First-principles data

Formula, System, Theory, Bond-forming H···C distance [Å], Mayer bond order of the forming H-C bond
transition state of the gas-phase protolysis RuCp2 + CH3SH → Ru(CH3S)Cp + CpH, singlet path, ωB97X-D3(BJ), 1.38, 0.45
first-order saddle point for AlH(CH3)2 + (CH3)3CNH2 -> AlH((CH3)3CNH)(CH3) + CH4 in the gas phase (protolysis step), singlet path, ωB97X-D3(BJ), 1.42, 0.46